Computed values

[r²SCAN+U] CuPdTeO6 (space group C2/c): nearest neighbours (Te–O) = 1.92 Å, nearest neighbours (Cu–O) = 1.97 Å, nearest neighbours (Pd–O) = 1.98 Å
[r2SCAN] LaAgIn2 (space group I4/mmm): nearest neighbours (Ag–In) = 3.03 Å, nearest neighbours (La–Ag) = 3.16 Å, nearest neighbours (La–In) = 3.34 Å